When monoclinic VPdTe$_4$ (No. 8) is calculated with rVV10, the density of states within about 0.2 eV of the Fermi level is 0.634 states/eV per atom, the spin polarisation near the Fermi level is 32.12 % and the largest spin moment on one atom is 1.114 μB.

We ran HSE on rhombohedral LiFeTi$_2$O$_6$ (No. 146) (remark: not the ground state) and found that its shear modulus (Hill average) is 82.97 GPa, its Young's modulus (Hill average) is 213.6 GPa, its elastic constant C11 is 319.6 GPa, its elastic constant C12 is 136.7 GPa, its elastic constant C13 is 83.38 GPa and its elastic constant C33 is 272.5 GPa.

We ran SCAN+rVV10 on the (11-20) surface of Ag4Al3 (R-3m) (4.3 Å film) and found that its density of states within about 0.2 eV of the Fermi level is 0.395 states/eV per atom.

We ran PBEsol+D3 on Ga5P2As2Sb (C2) and found that its computed widest gap near the Fermi level is 0.799 eV and its computed gap between filled and empty levels is 0.799 eV.

We ran r²SCAN on Sb$_\text{S}$ (next to 1 S) in monoclinic BaPd$_2$S$_4$ (No. 11) (site fraction 1/16) and found that its lattice constant a is 6.868 Å, its lattice constant b is 6.885 Å, its lattice constant c is 7.166 Å, its mean distance from the doped site to its nearest neighbour is 2.455 Å and its change in volume per atom is 1.864 %.

We ran r2SCAN+D4 on neutral La$_\text{i}$ in tetragonal LaAu$_6$Si$_2$ (No. 123) (vs. pure elements, 36 atoms/cell) (remark: doubtful: it includes the strain energy of another functional's geometry) and found that its formation energy is 1.61 eV.

When MnFe4Ni15 (P4/mmm) is calculated with GGA-PBEsol, the elastic constant C13 is 175.1 GPa, the elastic constant C33 is 309.3 GPa, the elastic constant C44 is 149.7 GPa, the largest spin moment on one atom is 3.216 μB and the Poisson's ratio (Hill average) is 0.287.

When Mn$_\text{Hf}$ in trigonal HfTi$_3$C$_2$ (No. 164) (25% Mn doping) is calculated with HSE, the density of states within about 0.4 eV of the Fermi level is 0.450 states/eV per atom, the spin polarisation near the Fermi level is -10.78 %, the net spin moment of the cell is 3.856 μB and the largest spin moment on one atom is 3.852 μB.

When the (11-20) surface of MgCd3STe3 (P3m1) (8.9 Å film) is calculated with HSE, the surface energy is 0.18 J/m2.

We ran GGA-PBEsol on monoclinic BaCaCu$_8$P$_4$ (No. 12) and found that its computed band gap is 0.00 eV.

When the (100) surface of CoPd2 (C2/m) (9.7 Å film) is calculated with GGA-PBEsol, the work function is 4.82 eV.

When the (11-20) surface of RbTlI2 (R3m) (9.8 Å film) is calculated with r²SCAN, the electron affinity is 1.85 eV.

We ran PBEsol+DMFT on Hf substituting for Mo in D019 MoCo3 (P63/mmc) (1 in 6) and found that its largest lasting moment of a d shell in the paramagnet is 0.270 μB and its largest instantaneous moment of a d shell is 1.774 μB.

When tetragonal Ba$_2$Au$_6$SiGe (No. 99) is calculated with SOGGA, the density of states within about 0.4 eV of the Fermi level is 0.421 states/eV per atom and the energy of mixing from BaAu3Ge and BaAu3Si in the P4/nmm structure is -0.744 meV/atom.

We ran GGA-PBEsol on a zircon-type ScVO$_4$(110) slab (d$_{slab}$ = 7.2 Å) and found that its ionization energy is 7.70 eV.

We ran TM on a tetragonal IrRh$_2$Pt(110) slab (No. 123) (d$_{slab}$ = 3.8 Å) and found that its computed band gap is 0.00 eV.

When neutral v$_\text{Ag}$ (next to 6 Ag and 6 Al) in tetragonal Ag$_5$Al$_4$ (No. 139) (27-atom supercell, Al-rich conditions) is calculated with HSE (remark: doubtful: it includes the strain energy of another functional's geometry), the formation energy is 0.48 eV.

When monoclinic Sc$_6$SiSe$_5$ (No. 12) is calculated with DFT-LDA (remark: doubtful: it includes the strain energy of another functional's geometry), the formation energy is -1.66 eV/atom.

We ran GGA-PBEsol on P$_\text{O}$ (2-fold site) in alpha-V$_2$O$_5$ (No. 59) (5% P doping) and found that its net spin moment of the cell is 3.001 μB and its largest spin moment on one atom is 0.597 μB.

When Al$_\text{Sn}$ (site 5 of 5) in rhombohedral Zr$_4$NbNi$_5$Sn$_5$ (No. 160) (site fraction 1/15) is calculated with r2SCAN+SOC, the density of states within about 0.4 eV of the Fermi level is 0.248 states/eV per atom.

We ran HSEsol on the (001) surface of K2HgCl4 (C2/m) (13.8 Å film) and found that its computed band gap is 4.01 eV.

We ran HISS on orthorhombic Cd$_4$HgSSe$_4$ (No. 44) and found that its computed smallest direct gap is 1.559 eV and its hole mass (harmonic mean over directions) is 0.323 m_e.

When an orthorhombic Rb$_3$TaSe$_2$Po$_2$(110) slab (No. 42) (d$_{slab}$ = 8.5 Å) is calculated with HSE12, the computed band gap is 2.64 eV.

We ran OFR2 on tetragonal Sc$_4$HfN$_4$ (No. 87) (remark: doubtful: it includes the strain energy of another functional's geometry) and found that its formation energy is -1.92 eV/atom.